First-principles data

At the ωB97M-V//r2SCAN+rVV10 with a CCSD(T) cluster correction level, the reaction O-H* + Si(nPr)(OMe)3 → O-Si(nPr)(OMe)2* + MeOH (Si(nPr)(OMe)3 = trimethoxy(propyl)silane) on a-SiO2 with a surface OH coverage of 4.1 per nm² (1.45 nm² cell) (remark: r2SCAN+rVV10 missed its lab check on barriers; one patch of a glass that a learned potential made; the slab has a lower form) shows a transition-state energy (relative to the separated reactants) of 0.04 eV.